Computed values

With DFT-r2SCAN, we obtain for Ba3Rh4In4 in I-43m a Re(ε) at 633 nm of -2.1 and an absorptive part ε2 of the complex permittivity for 633 nm light of 11. With DFT-r2SCAN, we obtain for HfZr2Rh in P4/mmm, #123 a Re(ε) at 633 nm of -3.7 and an absorptive part ε2 of the complex permittivity for 633 nm light of 28. With DFT-r2SCAN, we obtain for SrNi4Si6 in I-42m, #121 a Re(ε) at 633 nm of 13 and an absorptive part ε2 of the complex permittivity for 633 nm light of 16. Calculations on Hf4C2Te in R-3m with DFT-r2SCAN yield a Re(ε) at 633 nm of -2.2 and an absorptive part ε2 of the complex permittivity for 633 nm light of 11.